| Compound | Symmetry | Case | Method | Remark | Result | experimental value |
|---|---|---|---|---|---|---|
| intermetallic CoAg₃Al₄ | C222 | - | EAM (force field) | doubtful: it relaxed to a cell whose proportions differ from the given one's by over 8% | volume per atom 16 Å³/atom | - |
| L12 AgPd₃(111) surface | - | d_slab = 9.0 Å | GGA-PBEsol | - | work function φ 5.2 eV | - |
| intermetallic SrMgCu₁₀ | Pmmm | neutral Cu vacancy (V_{Cu}) (site 3 of 5), supercell size: 24 atoms, reference: pure elements | HSE06 hybrid DFT | doubtful: it includes the strain energy of another functional's geometry | energy of formation 0.7 eV | - |
| intermetallic FeGa₅ | I4/mcm | Co at the Fe position (Co_{Fe}), 1 of 8 replaced | r2SCAN meta-GGA | - | lattice constant a 6.346 angstrom; c-axis length 9.483 angstrom; ⟨d⟩ from the doped site to its 10 NNs 2.541 angstrom; volumetric strain based on volume per atom -0.320 % | - |
| SrRhCoSi2 | I-4m2 | - | HISS | - | calculated band gap 0.0 eV | - |
| intermetallic AgCuAl₃(110) surface | I4mm | d_slab = 5.9 Å | GGA-PBEsol | - | work function φ 4.5 eV | - |
| Sn₄O₃Se₃Te₂ | Pm | - | r2SCAN+rVV10 | - | calculated density 5.856 g/cm3; mean nearest-neighbour distance 2.372 angstrom; lattice constant a 5.919 angstrom; cell length b 3.625 angstrom; c-axis length 13.42 angstrom; angle between the a and c axes of the conventional cell 91.99 degrees | - |
| intermetallic MgZn₆Ga₂ | Immm | neutral Ga vacancy (V_{Ga}), 27-atom simulation cell | r2SCAN meta-GGA | - | average outward displacement of the defect's nearest neighbors -0.084 angstrom; largest displacement of a host atom 0.213 angstrom | - |
| scandium manganese silicide ScMnSi | Pnma | - | HSE06 hybrid DFT | - | calculated band gap 0.0 eV | - |
| BiMnO3 | Pnma | (100) surface, 8.4 Å film | r2SCAN meta-GGA | - | mean nearest-neighbour distance 1.986 angstrom; vertical distance between the film's topmost and bottommost nuclei 7.503 angstrom; shortest nearest-neighbor distance 1.825 angstrom | - |
| Zr3V3C | Fd-3m | - | DFT-LDA | - | near-Fermi-level density of states (DOS, window half-width ≈ 0.4 eV) 1.266 states/eV per atom | - |
| AlIn₄P₂Sb₃ | Cm | - | HSE06 hybrid DFT | - | calculated band gap 0.5 eV | - |
| aluminum zirconium carbide Al₄Zr₂C₅ | R3̄m | Bi at the Zr position (Bi_{Zr}), 1 of 6 replaced | PET-OMAD-S (machine-learned potential) | - | substitution energy 6.6 eV | - |
| barium copper arsenide BaCu₆As₂ | P4/mmm | - | r2SCAN meta-GGA | - | lattice constant a 4.161 angstrom; c-axis length 8.789 angstrom | - |
| CdAg₂SiS₃Se(010) surface | Cm | d_slab = 3.9 Å | HISS+SOC | doubtful: it includes the strain energy of another functional's geometry | surface formation energy 0.4 J m-2 | - |
| intermetallic RhPt₄ | I4/m | - | GGA-PBEsol | - | formation energy per atom 0.0 eV/atom | - |
| delafossite LaCuO2 | R-3m | Nb substituting for La, 1 in 8 | HISS | doubtful: the moment doesn't fit the electron count, so bands are partly filled on this k-mesh | calculated widest DOS gap near the Fermi level EF 2.352 eV; calculated highest occupied to lowest unoccupied eigenvalue gap 0.000 eV; total spin moment ms of the cell 1 μB; largest local magnetic moment (spin contribution) 0.601 μB | - |
| A15 AuTa₃ | Pm3̄n | Ag at the Au position (Ag_{Au}), 1 of 8 replaced | HSE06 hybrid DFT | - | substitution energy 1.3 eV | - |
| magnesium beryllium carbide MgBe₇C₄ | P4̄3m | - | GGA-PBEsol | - | CBM effective mass 0.29 mₑ | - |
| Sc2AsSb | R-3m | - | r2SCAN meta-GGA | - | formation energy per atom -1.4 eV/atom | - |
| PdSeO₃ | - | neutral Se vacancy (V_{Se}) in a sheet, 40-atom simulation cell | HSE06 hybrid DFT | doubtful | VBM depth below vacuum 6.4 eV | - |
| Fe15Si | Pm-3m | neutral Si-on-Fe antisite (site 1 of 4), 32-atom cell, Fe-rich | r2SCAN+rVV10 | doubtful: it includes the strain energy of another functional's geometry | energy of formation 0.1 eV | - |
| uranium arsenide UAs | Pm3̄m | (110) face, d_slab = 14.6 Å | MS1 | doubtful: it includes the strain energy of another functional's geometry | surface formation energy 1.0 J m-2 | - |
| TaFeP | Pnma | - | AM05 | - | calculated band gap 0.0 eV | - |
| mercury lead bromide HgPb₂Br₄ | C2/m | (001) face, d_slab = 7.2 Å | r2SCAN+rVV10 | - | surface formation energy 0.3 J m-2 | - |
| intermetallic PdCu₂Sn₂ | P6̄m2 | - | r2SCAN+SOC | - | near-Fermi-level density of states (DOS, window half-width ≈ 0.2 eV) 0.262 states/eV per atom | - |
| ilmenite SnCdO₃ | R3̄ | - | DD-r2SCANH | - | calculated widest DOS gap near the Fermi level EF 3.696 eV; calculated highest occupied to lowest unoccupied eigenvalue gap 3.696 eV | band gap 3.07 eV (ilmenite) |
| scandium copper telluride Sc₆CuTe₂ | P6̄2m | neutral Sc vacancy (V_{Sc}) (11-fold site), 27-atom simulation cell | r2SCAN meta-GGA | - | average outward displacement of the defect's nearest neighbors -0.008 angstrom; largest displacement of a host atom 0.167 angstrom | - |
| Rb2LiRhBr6 | P-3m1 | (11-20) surface, 10.9 Å film | HSE06 hybrid DFT | - | calculated direct band gap 2.781 eV | - |
| CoBaTe₂O₈(100) surface | C2/m | d_slab = 8.4 Å | r2SCAN meta-GGA | - | mean nearest-neighbour distance 1.866 angstrom; vertical distance between the film's topmost and bottommost nuclei 7.507 angstrom; shortest nearest-neighbor distance 1.598 angstrom | - |
| intermetallic Pd₈Ni₃Pt | P1 | - | SevenNet-l3i5 (machine-learned potential) | - | Debye temperature (elastic) 257.4 K | - |
| Y₃PS₂(112̄0) surface | P3̄m1 | d_slab = 3.9 Å | GGA-PBEsol | - | calculated band gap 0.0 eV | - |